Simulation summary

* Mo2SSe3 (P3m1), point defect I(S), substituted fraction x = 1/4: PBE+D3(BJ) substitution energy 1.71 eV
* In2GaPAs2 (P3m1), point defect Si(In) (next to 3 As and 1 P), substituted fraction x = 1/8: r²SCAN (remark: doubtful: it includes the strain energy of another functional's geometry) substitution energy 1.04 eV
* NaCl-type calcium telluride, point defect Br(Te), substituted fraction x = 1/16: r2SCAN+SOC (remark: doubtful: it includes the strain energy of another functional's geometry) substitution energy 0.45 eV
* Zn2SSe (R3m), Bi substituting for S (site 2 of 2), 1 in 8: GGA-PBEsol substitution energy 3.38 eV
* GeSiS4 (I-4), point defect Bi(Si), substituted fraction x = 1/5: GGA-PBE substitution energy 2.52 eV
* NbSiAs (P4/nmm), point defect In(Si), substituted fraction x = 1/8: GGA-PBE substitution energy 2.06 eV
* Zr2TaC2N (I4/mmm), point defect W(Zr), substituted fraction x = 1/10: AM05 (remark: doubtful: it includes the strain energy of another functional's geometry) substitution energy 2.12 eV
* InAlP2 (P3m1), Si substituting for Al, 1 in 9: DFT-LDA (remark: doubtful: it includes the strain energy of another functional's geometry) substitution energy 1.78 eV
* HfTiC2 (R-3m), point defect B(C), substituted fraction x = 1/14: GGA-PBE substitution energy 1.13 eV
* YSc2AlN4 (Cm), point defect C(N) (next to 1 Al, 4 Sc and 1 Y), substituted fraction x = 1/16: r²SCAN substitution energy 4.28 eV
* rutile vanadium dioxide (P42/mnm), point defect Fe(V), (001)-oriented, in-plane biaxial strain of +1.6%, 1 of 8 sites doped: GGA-PBEsol (remark: doubtful) substitution energy 3.01 eV
* Cu3TeS3Cl (R3m), point defect Br(Cl), substituted fraction x = 1/4: DFT-LDA substitution energy 0.30 eV